Calculated properties

| compound | system | functional | remark | result |
|---|---|---|---|---|
| a free-standing (001) film of 6 cation layers cut from tetragonal (P42/nmc) ZrO2 | indexed on a 3.6 × 3.6 × 5.2 Å cell, with 2 × (O replaced by 2 F) on each face per 26 Å² cell | HSE06 on r²SCAN+rVV10 geometries | not checked against measurements; the bare film is only metastable; it may have no barrier to the lower form; only metastable | total-energy change per oxygen atom of the bare film replaced by 2 F, with uptake of HF and release of H2O (exothermic if negative) -1.709 eV; change in ionization potential relative to the bare film (from the bulk VBM, averaged over both surfaces) 0.66 eV |
| a free-standing (100) film of 6 cation layers cut from antipolar orthorhombic (Pbca) HfO2 | indexed on a 10.0 × 5.2 × 5.0 Å cell, with 3 H2O taken up on each face per 26 Å² cell | LDA on r²SCAN+rVV10 geometries | the same calculation in r2SCAN+rVV10 missed its lab check; the bare film is only metastable | adsorption energy per H2O relative to the bare film (negative if favorable) -1.749 eV |
| a free-standing (010) film of 6 cation layers cut from polar orthorhombic (Pca21) Hf0.5Zr0.5O2 | polar axis c, Hf and Zr in alternate planes, with 1 NH3 taken up on each face per 27 Å² cell | r²SCAN on r²SCAN+rVV10 geometries | not checked against measurements; the bare film is only metastable | adsorption energy per NH3 relative to the bare film (negative if favorable) -1.523 eV |